Calculated properties

We ran DFT-LDA on Ag4TiS4 in I-42m and found that its calculated minimum direct energy gap is 1.618 eV.